DFT results

Q: What does r2SCAN give for an O atom (bonded to 1 In and 3 Zn; 3.84 Å from the defect) at an O vacancy (charge +2; the missing O was bonded to 1 In, 1 Ga and 1 Zn; nearest metals In at 1.9 Å, Zn at 2.0 Å, Ga at 2.5 Å, Ga at 3.1 Å and Ga at 3.3 Å) in InGaZnO4 (amorphous, quench rate = 270 K/ps) (remark: such values missed their lab check; a learned potential made the glass)?
A: The electric quadrupole coupling constant C_Q of the O-17 nucleus is 2.17 MHz and the η (EFG) is 0.58.